Task: estimate the LDA result for a Sc atom occupying a Ba lattice site (Sc(Ba)) in hexagonal BaTaSe3 (space group P63/mmc, No. 194) (1 out of 6).
Answer: mean density of states in a window of roughly ±0.4 eV centred on E_F 0.410 states/eV per atom

Task: estimate the r2SCAN result for the neutral Fe vacancy (V(Fe)) (site 1 of 6) in orthorhombic Fe14CoSi (space group Cmmm, No. 65) (32-atom supercell).
Answer: mean density of states in a window of roughly ±0.4 eV centred on E_F 0.560 states/eV per atom, spin polarization P close to the Fermi level -40.36 %, M_tot per cell 74.37 Bohr magnetons and maximum site-projected spin moment 2.953 Bohr magnetons

Q: What does MVS give for W3VS4Se4 (space group Cm)?
A: The mean density of states in a window of roughly ±0.4 eV centred on E_F is 0.274 states/eV per atom.

Task: estimate the r2SCAN result for a Hf atom occupying a Zr lattice site (Hf(Zr)) (8-fold site) in hexagonal Zr5Ir3 (space group P63/mcm, No. 193) (1 out of 20).
Answer: mean density of states in a window of roughly ±0.4 eV centred on E_F 0.820 states/eV per atom

Task: estimate the HSE06 result for a Cd atom occupying a Mg lattice site (Cd(Mg)) (site 3 of 3) in orthorhombic Ba2Mg4Sn3Ge (space group C222, No. 21) (1 out of 12).
Answer: mean density of states in a window of roughly ±0.4 eV centred on E_F 0.219 states/eV per atom

Task: estimate the r2SCAN result for tetragonal ZrMnPt2 (space group I4/mmm, No. 139).
Answer: mean density of states in a window of roughly ±0.4 eV centred on E_F 0.557 states/eV per atom, spin polarization P close to the Fermi level -36.39 % and maximum site-projected spin moment 4.102 Bohr magnetons

Task: estimate the r2SCAN result for Cu substituting for Cr in CrSnO2 (space group P63/mmc) (1 in 8) (remark: doubtful: the run may have ended in a false, metastable or unconverged electronic or spin state).
Answer: mean density of states in a window of roughly ±0.4 eV centred on E_F 0.187 states/eV per atom, spin polarization P close to the Fermi level -19.82 % and M_tot per cell 21.69 Bohr magnetons

Q: What does PBEsol give for tetragonal Nb2CuSn (space group P4/mmm, No. 123)?
A: The mean density of states in a window of roughly ±0.4 eV centred on E_F is 0.487 states/eV per atom.

Task: estimate the HSE06 result for ZrAu2Al (space group Fm-3m).
Answer: mean density of states in a window of roughly ±0.4 eV centred on E_F 0.262 states/eV per atom

Q: What does r2SCAN give for orthorhombic LiCd2La3Pd3 (space group Amm2, No. 38)?
A: The mean density of states in a window of roughly ±0.4 eV centred on E_F is 0.627 states/eV per atom.

Q: What does r2SCAN give for a neutral C interstitial (C(i)) in trigonal Ti2C (dititanium carbide) (space group P-3m1, No. 164) (27-atom supercell)?
A: The mean density of states in a window of roughly ±0.4 eV centred on E_F is 0.643 states/eV per atom.

Task: estimate the r2SCAN result for tetragonal ordered Ta0.25Nb0.75Ni (space group I4mm, No. 107).
Answer: mean density of states in a window of roughly ±0.4 eV centred on E_F 0.616 states/eV per atom, Hill shear modulus 71.88 GPa, VRH-averaged elastic modulus E 193.6 GPa, ΔH_mix relative to TaNi (P4/nmm) and NbNi (P4/nmm) 0.450 meV per atom, VRH Poisson's ratio 0.347 and longitudinal sound velocity v_l (polycrystalline) 5.523 km s⁻¹

Q: What does r2SCAN give for the neutral Co vacancy (V(Co)) (15-fold site) in hexagonal Co5Si3 (space group P63/mcm, No. 193) (32-atom supercell)?
A: The mean density of states in a window of roughly ±0.4 eV centred on E_F is 0.526 states/eV per atom, the spin polarization P close to the Fermi level is -41.64 %, the M_tot per cell is 17.05 Bohr magnetons and the maximum site-projected spin moment is 1.440 Bohr magnetons.

Q: What does LDA give for Ta3S2 (space group I4/mmm)?
A: The mean density of states in a window of roughly ±0.4 eV centred on E_F is 0.515 states/eV per atom.

Q: What does r²SCAN-L give for tetragonal Nb14WFe (space group P4/mmm, No. 123)?
A: The mean density of states in a window of roughly ±0.4 eV centred on E_F is 1.183 states/eV per atom.

Task: estimate the PBEsol result for a P atom occupying a Se lattice site (P(Se)) in tetragonal ordered In0.5Al0.5Se (space group I4/mcm, No. 140) (1 out of 16).
Answer: mean density of states in a window of roughly ±0.4 eV centred on E_F 0.196 states/eV per atom